Formula  Symmetry  System  Method  Remark  Result  measured
Zn3S2Se  Imm2  (010) surface, 17.3 Å film  PBEsol+D3(BJ)  -  electron affinity (EA) 3.94 eV  -
alpha-beryllium chloride  -  Se(Cl), with 25% selenium  r2SCAN meta-GGA  -  calculated largest energy gap near the Fermi level 4.067 eV; calculated occupied-unoccupied gap 1.305 eV  -
rock-salt hafnium monocarbide (110)  -  9.7 Å thick  DFT-LDA  -  avg. NN distance rNN 2.200 Å; slab thickness between the outermost nuclei 7.935 Å; minimum nearest-neighbour distance 2.148 Å  -
ordered Mg₀.₅Cd₀.₅Te  I-42d  -  DFT (PBE)  doubtful: it includes the strain energy of another functional's geometry  formation energy -0.66 eV atom⁻¹  -
MgGdGa  P-62m  -  r2SCAN meta-GGA  -  calculated band gap 0.00 eV  -
ordered Hf₀.₄Ti₀.₆N  Immm  Se(N) (next to 6 Ti), with 10% selenium  r2SCAN meta-GGA  -  length of lattice vector a 3.164 Å; cell length b 4.469 Å; cell length c 15.80 Å; average of the 6 shortest interatomic distances from the doping site 2.483 Å; per-atom volume change ΔV/V0 7.314 %  -
PtPd2NiSi4  Pm  neutral Pd-on-Pt antisite (site 2 of 2), 32-atom cell  optB88-vdW  -  DOS near EF (about ±0.4 eV) 0.280 states/eV per atom  -
B₂AsSb (11-20)  R3m  8.9 Å thick  WC  -  ionization potential (IP) 4.91 eV  -
trigonal tellurium (0001)  -  15.9 Å thick  LAK  -  electron work function 4.37 eV  Te (P3121): work function 4.7 eV (contact potential)
ordered GaP₀.₄As₀.₆ (010)  Cm  5.9 Å thick  PBEsol+D3  doubtful: it includes the strain energy of another functional's geometry  surface energy σ 0.96 J m-2  -
TiTaWMo (010)  Cmm2  6.8 Å thick  DFT (PBE)  -  electron work function 4.42 eV  -
3R-MoSe2  R3m  sheet, 1 layer  DFT-LDA  -  ionization potential (IP) 5.56 eV  -